First-principles data

monoclinic ZrO2 [P21/c], nitrogen–hafnium defect pair (N_{O}–Hf_{Zr}), charge 0, spin 1/2, on the O site with 3 Zr at a mean 2.09 Å, about C1 symmetry, nucleus: Zr with 6 O at 2.04 to 2.27 Å and 1 N at 2.20 Å, 2.2 Å from the atom with the most spin
functional: DD-PBE0 on HSE06 geometries
remark: this charge is never the stable one; the isotropic part lacks core polarization
anisotropic component (A∥ − A_iso)/2 of the ⁹¹Zr hyperfine tensor: 0.54 MHz

ordered Hf0.5Zr0.5O2 [Pc], yttrium–yttrium defect pair (Y_{Zr}–Y_{Hf}), polar orthorhombic phase, Hf and Zr in alternate (001) planes, charge -1, spin 1/2, about C1 symmetry, nucleus: Zr with 7 O at 1.98 to 2.26 Å, 3.09 Å from the atom with the most spin
functional: r2SCAN on HSE06 geometries
remark: this charge is never the stable one; the isotropic part lacks core polarization; in a test radical the isotropic part was over 25% off the all-electron value
anisotropic component (A∥ − A_iso)/2 of the ⁹¹Zr hyperfine tensor: -0.35 MHz